Within r2SCAN, Ca6GaN5 in P63/mcm is found to have an average atomic basin volume of calcium from Bader analysis of 13.8 Å³, an average atomic basin volume of gallium from Bader analysis of 15.8 Å³ and an average atomic basin volume of nitrogen from Bader analysis of 21.9 Å³.

Al2Pt9Rh in P4/mmm was studied in r2SCAN, where its Rh spin moment magnitude (with SOC) equals 0.80 μ_B and its spin contribution to the total magnetic moment with SOC equals 1.79 μB per formula unit.